Calculated properties

| Crystal | System | Functional | Remark | ¹¹⁵In nuclear quadrupole coupling constant (C_Q) [MHz] |
|---|---|---|---|---|
| amorphous In-Zn oxide (In:Zn = 5:1) | In atom (bonded to 6 O at 2.09 to 2.52 Å), defect-free, quenched sample 1 | LAK on r²SCAN geometries | such values missed their lab check, which had only other elements; a learned potential made the glass | 316 |